Pd2Pt3Zn4 (space group P-3m1) by r²SCAN (remark: metallic, and in good metals electrons carry most of the heat) → bulk/shear modulus ratio 3.62, longitudinal speed of sound 4.27 km/s, transverse wave speed c_T 1.92 km/s, mean sound velocity v_m 2.16 km/s, characteristic Debye temperature Θ 266 K, minimum lattice thermal conductivity 0.77 W/m·K
CrNbO4 (space group I-4m2) by r2SCAN+U → μ_Cr 2.45 μ_B, μ_Nb 0.03 μ_B
Rh2AgZn3 (space group P4/mmm) by r²SCAN → DOS at the Fermi level 0.24 per eV per atom
mullite-type Bi2Fe4O9 by r2SCAN+U → 2p orbital population per O atom (occupied states) 5.1, occupied O 2p band centre relative to the VBM -2.68 eV
NaBaSb (space group P-62m) by r2SCAN+rVV10 shifted to the HSE06 gap → ordinary-ray index of refraction at a wavelength of 589 nm 3.80, refractive index n in the crystallographic c direction at λ = 589 nm 3.37
La3ONTe2 (space group Pnma) by r2SCAN+rVV10 shifted to the HSE06 gap → n_a(589 nm) 2.93, n_b(589 nm) 3.27, refractive index n in the crystallographic c direction at λ = 589 nm 2.88
ordered Hg0.5Cd0.5Br (space group R-3m) by r2SCAN+rVV10 shifted to the HSE06 gap → refractive index extrapolated to infinite wavelength 2.18, high-frequency dielectric constant 4.76, n at 589 nm 2.31, Δn(λ → ∞) 0.023, Δn at 589 nm 0.025, threshold energy for direct absorption of 1 per micrometer 3.00 eV
La2ScIr4Si3 (space group P-4m2) by r²SCAN → Sc NQCC (absolute value) 12.5 MHz, highest ν_NQR(Sc) 2.67 MHz
Sr2NpTiO6 (space group C2/m) by r2SCAN+U → Sr-site V_zz -4.71 ×10²¹ V/m², (V_xx − V_yy)/V_zz at the Sr site 0.59, Sr NQCC (absolute value) 34.8 MHz, highest ν_NQR(Sr) 5.63 MHz, Ti-site V_zz -0.63 ×10²¹ V/m², (V_xx − V_yy)/V_zz at the Ti site 0.11
Sr2CaNbO6 (space group C2/m) by r²SCAN → magnetic polarization J 0.081 T, spin polarisation at the Fermi level -100 %
CaCo2B2 (space group Fddd) by r²SCAN → plasma frequency 2.04 eV, rms Fermi velocity ⟨v_F²⟩^(1/2) 3.05 ×10⁵ m/s, interconnect figure of merit ρλ 38.6 ×10⁻¹⁶ Ω m², ω_p,min 1.57 eV, maximum plasma frequency 2.35 eV, ρ_0λ along the best axis 29.0 ×10⁻¹⁶ Ω m²
C5H5O3N (space group P-1) by r2SCAN+SOC → valence-band spin splitting Δ_v 0.00 meV, α (VB spin splitting) 0.00 eV Å, conduction-electron spin splitting 0.00 meV, k-linear conduction-band spin-splitting coefficient 0.00 eV Å